First-principles data

Q: What does HSE06 with spin–orbit coupling give for the AlAs$_{1-x}$P$_x$ (x = 0.5)/Al$_x$Ga$_{1-x}$P (x = 0.1875) heterojunction, strained to AlAs$_{0.3125}$P$_{0.6875}$ (001)?
A: The electron barrier from the first layer into the second is 0.258 eV, the hole barrier from the first layer into the second is -0.235 eV, the computed first layer's gap is 2.008 eV and the computed second layer's gap is 2.031 eV.

Task: estimate the DFT (r2SCAN) result for the Cr$_3$Si–Si(001) interface, with interfacial In.
Answer: interface energy 1.81 J/m²

Task: estimate the DFT (r2SCAN) result for As segregated at the SiO$_2$/Si(110) interface on the Si site, abrupt interface model (1.59 x 10^14 cm^-2) (remark: a nearly equal site gives another shift; energies inside the oxide are probably several eV too high; an idealized interface; this method failed its lab check).
Answer: energy relative to the main interface site (in place of O, in the interior of SiO2) 0.81 eV

Q: What does r2SCAN+rVV10 with HSE06 band edges give for a film of FeRh(110) on IrP$_3$(110) (remark: this method failed a lab check: a barrier's change between two metals on one substrate)?
A: The electron barrier is 1.06 eV and the hole barrier is -0.36 eV.